As measured, unstrained AlAs (F-43m) has a band gap of 2.16 eV (298 K). HISS gives cubic aluminum arsenide ((110)-plane biaxial strain: +1.5%, cell clamped out of plane) a computed VBM–CBM gap of 2.34 eV.

HISS predicts that sodium metaaluminate (NaAlO$_{2}$) (I-42d, #122) (remark: without LO-TO splitting) has a top zone-centre optical mode of 830 cm⁻¹.

HSE06 predicts that K2NiF4-type C2S (I4/mmm, #139) ((100)-plane biaxial strain: +3%, cell clamped out of plane) has a computed minimum direct band gap of 6.700 eV, a strain-induced change in total energy of 20.80 meV/atom and a ⟨σ$_{∥}$⟩ (tension positive) of 10.00 GPa.

r²SCAN predicts that Zn$_{2}$Si (Fm-3m, #225) has a lattice parameter along the a axis of 5.838 angstrom, a density of 5.303 g/cm^3, an average nearest-neighbor distance of 2.528 angstrom and an average distance from Zn to its 4 nearest neighbors of 2.528 angstrom.

r²SCAN gives Co$_{3}$Si (Pm-3m, #221) (+0.75% (111) biaxial strain) (remark: without LO-TO splitting) a top zone-centre optical mode of 319 cm⁻¹.

r²SCAN predicts that Ag$_{5}$Pb (R32, #155) has a density of states within about 0.2 eV of the Fermi energy of 0.271 states/eV per atom.

HSE06 gives Ra$_{2}$PdO$_{3}$ (Immm, #71) a mean atomic volume of 18.7 Å3/atom.

WC gives CsNaLiLaI6 (R3) (remark: doubtful) a hole conductivity effective mass (directional harmonic mean) of 1.298 m_0.

LDA gives ordered Rb$_{0.5}$K$_{0.5}$F (Fm-3m, #225) a mean atomic volume of 16.1 Å3/atom.

PBEsol predicts that Rb$_{2}$SrCd$_{2}$O$_{4}$ (C2/m, #12) has a frequency of the lowest Γ-point optical mode (negative values denote imaginary frequencies) of 66.44 cm⁻¹, an average high-frequency dielectric constant of 3.870 and a static refractive index n(0) averaged over directions of 1.967.

MACE-MPA-0 (machine-learned potential) predicts that CaPdAl6 (P4/mmm) (-2.4% biaxial strain in the (001) plane) has a strain-induced change in total energy of 7.123 meV/atom and a ⟨σ$_{∥}$⟩ (tension positive) of -2.464 GPa.

r²SCAN predicts that TiMnRhGe (F-43m, #216) (fixed TiMnRhSn cell) (remark: doubtful) has a frequency of the lowest Γ-point optical mode (negative values denote imaginary frequencies) of 128.6 cm⁻¹.

In experiments on MnSn2 (I4/mcm), the formation enthalpy is -27.4 kJ/mol (tetragonal, 298 K). N12 gives manganese distannide (MnSn$_{2}$) (I4/mcm, #140) a formation energy from the elements of -0.20 eV per atom.

SevenNet-0 (machine-learned potential) gives ZnAlInO$_{4}$ (Imma, #74) a transverse acoustic velocity v$_{T}$ in polycrystalline form of 3.406 km s⁻¹ and a Θ$_{D}$ (elastic) of 502.4 K.

r²SCAN predicts that Y$_{6}$MoO$_{12}$ (R-3, #148) ([11-20] axis strained uniaxially by +3%) has a strain-induced change in total energy of 5.883 meV/atom and a tension-positive uniaxial stress of 4.539 GPa.

r²SCAN predicts that TaW5 (Cmmm) (at 1.5 GPa) has a first-shell W bond distance (max.) of 2.767 angstrom and a change in cell volume of -0.494 %.